Computed values

WC predicts that a V_Zn^0 center (13-fold site) in BaLa2Zn3 intermetallic in P4/mmm (24 atoms/cell) has an electronic density of states near the Fermi level (within about 0.4 eV) of 0.935 states/eV per atom.